Calculated properties

crystal; space group; case; functional; remark; result
wurtzite GaN; P6_3mc; Li_Ga–Mg_Ga, charge -1, spin 1, about Cs symmetry, nucleus: N with 2 Ga at 1.92 Å, 1 Mg at 2.04 Å and 1 Li at 2.19 Å, with the most spin; DD-PBE0 on HSE06 geometries; -; "a_iso(¹⁴N) 10.9 MHz; dipolar hyperfine coupling T of ¹⁴N (A∥ = A_iso + 2T) 17.5 MHz; ¹⁴N NQCC 4.87 MHz; local spin population from Voronoi analysis 0.775 electrons"
zinc-blende BN; -; Cr_B center, charge 0, spin 3/2, about C2v symmetry, nucleus: N with 4 B at 1.53 to 1.57 Å, 3.99 Å from the atom with the most spin, mean of 2 alike; PBEsol on HSE06 geometries; -; "a_iso(¹⁴N) 2.81 MHz; dipolar hyperfine coupling T of ¹⁴N (A∥ = A_iso + 2T) 0.28 MHz; ¹⁴N NQCC -0.54 MHz; local spin population from Voronoi analysis 0.012 electrons"
wurtzite AlN; -; B_Al–Zr_Al, charge -1, spin 1, about Cs symmetry, nucleus: N with 1 B at 1.45 Å, 2 Al at 1.91 Å and 1 Zr at 2.13 Å, 2.13 Å from the atom with the most spin; HSE06; sensitive to the k-mesh; "a_iso(¹⁴N) 9.61 MHz; dipolar hyperfine coupling T of ¹⁴N (A∥ = A_iso + 2T) 1.22 MHz; local spin population from Voronoi analysis 0.080 electrons; local s-channel spin population (PAW-sphere projection) 0.006 electrons; p-projected spin magnetization within the atom's PAW sphere 0.017 electrons"
β-Si3N4; -; Os_Si center, charge +2, spin 1, about Cs symmetry, nucleus: N with 2 Si at 1.80 Å and 1 Os at 1.89 Å, 1.89 Å from the atom with the most spin; DD-PBE0 on HSE06 geometries; the ground state is unsure; "a_iso(¹⁴N) 2.78 MHz; dipolar hyperfine coupling T of ¹⁴N (A∥ = A_iso + 2T) 5.94 MHz; ¹⁴N NQCC 1.48 MHz; local spin population from Voronoi analysis 0.261 electrons"